Simulation summary

- Ru_Hf in a-Hf41Si11N48, averaged over the different sites: RPBE on r2SCAN geometries (remark: not checked against measurements; a learned potential made the glass; the electronic state varies in some hops; some hops don't start from their lowest state; sites were chosen for an easy hop of the host's atom) barrier to hop into a neighbouring Hf vacancy 1.15 eV